Formula  Space group  Case  Functional  Remark  Result
adsorbate-free Co (0001) facet  -  Cl atom (bonded to Hf, and to Co of the surface; one of 2 alike) of intact adsorbed HfCl4, areal coverage of 1.19 per square nanometer  RPBE ΔSCF on r2SCAN+rVV10 geometries  not checked against measurements  core-level Cl 2p3/2 binding-energy shift (relative to Cl bonded to Hf in gaseous HfCl4, after adding the adsorbate-free surface's work function) -2.67 eV
α-cristobalite SiO$_{2}$(101) with a single-silanol density of 4.9 nm⁻²  -  band of the O-H stretch of hydrogen-bonded OH bonded to Hf and Si (one mode per cell) at the reacting site before the step O-HfCl3* + H2O → O-HfCl2(OH)* + HCl (earlier: HfCl4 binds at O-H and loses Cl as HCl), cell area 1.6 nm²  rev-vdW-DF2  -  mean length of the stretching bonds 0.990 Å
melt-quenched amorphous InGaZnO$_{4}$ (quench rate 3 K/ps)  -  O atom (bonded to 2 Ga and 2 Zn; 3.44 Å from the defect) at an O vacancy holding one H (charge -1; as H on metal; the missing O was bonded to 2 In and 1 Ga; nearest metals Ga at 1.5 Å, In at 1.8 Å, In at 2.3 Å, Zn at 3.1 Å and Zn at 3.2 Å)  HSE06 on r2SCAN geometries  such values missed their lab check; a learned potential made the glass; it may ionize in a larger cell; metals trap two of the electrons, and in HSE06 such forms are almost never as stable as charge +1  quadrupole coupling C_Q of ¹⁷O 3.51 MHz
reaction in water of the HF$_{2}$⁻ anion with the silicon nitride model compound Si(NH$_{2}$)(OH)$_{2}$-N(SiH$_{3}$)$_{2}$ to break the Si–N bond  -  plus 3 explicit H2O, etchant conc. 1 M, proceeding associatively  PBE0-D3(BJ)/SMD//B3LYP-D4  this method missed its lab check; probably overstates the barrier, as another protonated group would leave first; ωB97M-V's Si-N barriers are far below those from measured etch rates  Gibbs energy barrier at 25 °C (largest rise from the reactants or any minimum reached first) 55.4 kJ/mol; log10 of the Eyring rate per bond in s⁻¹ (25 °C, 1 mol/L of etchant) 3.1
HfO$_{2}$  Pca2$_{1}$  interstitial tantalum diffusion, path: the lowest for long-range travel along one line, charge +2  HSE  depends on the cell's size; a rival form or path lies close; the supercell may bias an open shell's anisotropy; not checked against measurements  lowest principal value of the saddle's elastic dipole less the ground state's orientation average (positive if it expands the crystal) -4.1 eV; middle principal value of the saddle's elastic dipole less the ground state's orientation average (positive if it expands the crystal) 10.1 eV; highest principal value of the saddle's elastic dipole less the ground state's orientation average (positive if it expands the crystal) 14.6 eV
atomic H adsorbed on Al-terminated θ-CuAl2(001) precovered with 2.7 (Cp) per nm²  -  surface cell area 1.83 nm²  optB88-vdW//rev-vdW-DF2  the same calculation in rev-vdW-DF2 missed its lab check on clean surfaces  formation energy (against H2(g)) -0.04 eV
wet-etch step in which HF and H$_{3}$O⁺ in water jointly break the Sc-O bond of the Sc$_{2}$O$_{3}$ cluster model ScF$_{2}$(H$_{2}$O)-OSc(OH)$_{2}$(H$_{2}$O)  -  3 more waters included explicitly, 1 mol dm⁻³ etchant with its components already associated, metal first takes up the new ligand  ωB97M-V/C-PCM//B3LYP-D4  this method missed its lab check; the metal has fewer neighbors than in many solids, so may react far more easily than its film; the metal may hold too few waters; ωB97M-V's barriers on metals are below measured ones; forms with a further bridge, which can be much lower, were left out  Gibbs energy barrier at 25 °C (largest rise from the reactants or any minimum reached first) 51.6 kJ/mol; log10 of the Eyring rate per bond in s⁻¹ (25 °C, 1 mol/L of preassociated etchant) 3.7
an isolated pair of neutral Al and Ta atoms  -  lowest electronic state found  scalar-relativistic r2SCAN  -  highest occupied orbital energy (1.2 Å apart) -3.49 eV; highest occupied orbital energy (1.3 Å apart) -4.05 eV; highest occupied orbital energy (1.4 Å apart) -4.15 eV; highest occupied orbital energy (1.5 Å apart) -4.25 eV; highest occupied orbital energy (1.6 Å apart) -4.21 eV; highest occupied orbital energy (1.8 Å apart) -4.10 eV
the aqueous cleavage of the Si-O bond of Si(CH3)(OH)2-OSi(OH)3 (a cluster model of a low-k organosilicate) by acid hydrolysis with H3O⁺  -  3 further explicit waters, etchant at 1 mol/L, associative path  ωB97M-V/SMD//B3LYP-D4  this method missed its lab check; the change with temperature is unreliable; probably too high, as the hydronium must stay beside the bond  Gibbs energy barrier at 80 °C (largest rise from the reactants or any minimum reached first) 108.8 kJ/mol; log10 of the Eyring rate per bond in s⁻¹ (80 °C, 1 mol/L of etchant) -3.2; Gibbs energy barrier at 160 °C (largest rise from the reactants or any minimum reached first) 125.5 kJ/mol; log10 of the Eyring rate per bond in s⁻¹ (160 °C, 1 mol/L of etchant) -2.2
adsorbate-free Mo (110) facet  -  surface Mo atom (bonded to 10 Mo, and to 2 C of the adsorbate; level with the adsorbate-free surface's top heavy atom; one of 2 alike) beside the adsorbed product of the step W(CO)5* → W(CO)4* + CO* (earlier: W(CO)6 dissociates at its bond to CO), areal coverage of 0.89 per square nanometer  RPBE ΔSCF on r2SCAN+rVV10 geometries  its lab check passed, but had no case like this; the product may have lower forms  core-level Mo 3d5/2 binding energy (from the Fermi level, calibrated to one measured line) 227.61 eV; core-level Mo 3d5/2 binding-energy shift (relative to the substrate's own line) -0.29 eV
β-Si$_{3}$N$_{4}$(0001) with a NH$_{2}$ coverage of 6.0 nm⁻² and a NH coverage of 6.0 nm⁻²  -  etch step (*N)2(*NH)SiF + HF(g) + HF(g) → (*N)2SiF2···*NH2 + HF(g) (HF adding across the Si-N back bond (to *NH), with a second HF as the proton's relay), 1.50 nm² surface cell  r2SCAN+rVV10  -  length of the new Si-F bond in the product 1.70 Å; length of the new N-H bond in the product 1.05 Å
formation of WH(BH$_{2}$O)Cl$_{4}$ from WOCl$_{4}$ and BH$_{3}$ via gas-phase addition  -  -  PBE0-D3(BJ)//ωB97X-D3(BJ)  not checked against measurements  transition-state enthalpy at 298 K (relative to the separated reactants, singlet path, step 1 of 2) -5.0 kJ/mol
clean α-Al$_{2}$O$_{3}$(0001) slab  -  surface Al atom (bonded to 3 O, and to Ru of the adsorbate; 0.5 Å above the adsorbate-free surface's top heavy atom) beside intact adsorbed RuCp2, areal coverage of 0.73 per square nanometer  r2SCAN+rVV10  -  bond length Al-O 1.74 Å; bond length Al-Ru (to the adsorbate) 2.88 Å
single Ni atom on S-deficient freestanding monolayer 1T-PtS$_{2}$, one S atom removed from the top surface  -  -  r2SCAN+rVV10  this method missed its lab check  binding energy (at its deepest site, against the free atom, positive if bound) 4.56 eV; energy relative to the free atom (at the transition state for passing through) -2.24 eV; energy relative to bulk Ni (at its deepest site) 0.28 eV; energy relative to bulk Ni (at the transition state for passing through) 2.61 eV; energy relative to an adatom on the pristine sheet (at its deepest site) -1.64 eV; energy relative to an adatom on the pristine sheet (at the transition state for passing through) 0.68 eV
H interstitial near the amorphous HfO$_{2}$/amorphous InGa$_{3}$Zn$_{2}$O$_{8}$ interface  -  3.3 Å into the amorphous InGa3Zn2O8 from interface 2, bonded to 1 O at charge +1, bonded to 1 O at charge -1, Fermi level at the VBM of amorphous InGa3Zn2O8, against H2 molecules  HSE  one site in one model; includes a wider rearrangement of the stack; not converged with the cell's size; its depth differs with its charge; not checked against measurements  formation energy (charge +1) -3.49 eV
monoclinic ZrO$_{2}$  P2$_{1}$/c  arsenic incorporated on the oxygen sublattice, charge -1, on the O site with 3 Zr at 2.05 to 2.16 Å, atom: Zr with 6 O at 2.07 to 2.35 Å and 1 As at 2.47 Å, 2.5 Å from the defect  HSE06 ΔSCF on r2SCAN geometries  such values missed their lab check, which had only other elements  core-level Zr 3d binding-energy shift (relative to the perfect crystal) -1.23 eV